DFT results

compound  space group  method  density of states within about 0.4 eV of the Fermi level [states/eV per atom]  spin polarisation near the Fermi level [%]  largest spin moment on one atom [μB]
NbV2TiO8  Cmmm  DFT (r2SCAN)  0.295  98.97  1.142